Computed values

HSE06 on r2SCAN+rVV10 geometries predicts that a WSe<sub>2</sub> monolayer on a polar single-layer CuBiP<sub>2</sub>Se<sub>6</sub> substrate (WSe<sub>2</sub> (2×2) on the copper side of the polar monolayer (1×1), the latter strained to match and polarized toward the interface) (remark: not checked against measurements) has a WSe<sub>2</sub> VB edge position relative to E<sub>vac</sub> below the polar layer of -5.801 eV, an energy of the WSe<sub>2</sub> conduction band minimum minus that of the polar layer of 0.329 eV and a conduction-band minimum (CBM) energy of WSe<sub>2</sub>, with the vacuum level below the polar layer set to zero of -3.768 eV.